Simulation summary

Calculations on a N_O-Y_Zr pair in monoclinic zirconium dioxide (space group P21/c) (charge +3, spin 1/2, on the O site with 3 Zr at a mean 2.09 Å, about C1 symmetry, nucleus: Zr with 7 O at 2.02 to 2.35 Å, 3.15 Å from the atom with the most spin) with HSE yield a quadrupole coupling eQVzz/h of ⁹¹Zr of -38.2 MHz, a field-gradient asymmetry η of 0.54, a net spin on the atom (in its Voronoi cell) of 0.010 electrons, a net s spin on the atom (in its PAW sphere) of 0.002 electrons, a net p spin on the atom (in its PAW sphere) of 0.001 electrons and a net d spin on the atom (in its PAW sphere) of 0.005 electrons.
With r2SCAN on HSE06 geometries, we obtain for a Sc_Hf-Y_Zr pair in HfZrO4 (HZO) (space group Pc) (polar orthorhombic phase, Hf and Zr in alternate (001) planes, charge -1, spin 1/2, about C1 symmetry, nucleus: Zr with 7 O at 1.99 to 2.27 Å, 3.13 Å from the atom with the most spin) (remark: this charge is never the stable one) a quadrupole coupling eQVzz/h of ⁹¹Zr of 29.1 MHz and a net spin on the atom (in its Voronoi cell) of -0.005 electrons.